At the DFT (r2SCAN) level, the (100) surface of La5Sn3 in I4/mcm (ending in La over Sn) shows a workfunction of 3.27 eV.